Simulation summary

* 3C-SiC (space group F-43m), boron replacing silicon, net spin 1 μB at charge 0 and 0 μB at charge -1: HISS (remark: such values missed their lab check) vertical photoluminescence energy for electron capture at charge 0 0.60 eV, vertical photoionization energy for hole emission from charge state 0 2.15 eV
* monoclinic HfO2 (space group P21/c), nitrogen–nitrogen defect pair (N_O–N_O), on the O site with 4 Hf neighbours at a mean 2.20 Å and the O site with 4 Hf neighbours at a mean 2.20 Å, net spin 1 μB at charge -1 and 0 μB at charge -2, in a metastable form at charge -2: HISS (remark: one charge is never the lowest (negative U); the pair isn't bound at some charges; the host also self-traps holes; such values missed their lab check) E_em for hole capture at q = -2 (vertical, if radiative) 1.42 eV, vertical photoionization energy for hole emission from charge state -1 3.81 eV
* c-BN, hydrogen at an interstitial site, net spin 1 μB at charge 0 and 0 μB at charge -1, in a metastable form at charge 0: DD-r²SCAN (remark: such values missed their lab check) vertical photoluminescence energy for electron capture at charge 0 1.22 eV, vertical electron photoionization energy of the defect in charge state -1 4.42 eV, E_em for hole capture at q = -1 (vertical, if radiative) 2.26 eV, vertical photoionization energy for hole emission from charge state 0 5.45 eV
* α-Al2O3 (space group R-3c), Mo on Al's site, net spin 0 μB at charge -3 and 1 μB at charge -4, in a metastable form at charge -3: r²SCAN (remark: a lower electronic state was found; an unsure charge correction; such energies were too low in their lab check) vertical photoluminescence energy for electron capture at charge -3 0.47 eV, vertical electron photoionization energy of the defect in charge state -4 2.57 eV, E_em for hole capture at q = -4 (vertical, if radiative) 4.59 eV, vertical photoionization energy for hole emission from charge state -3 6.69 eV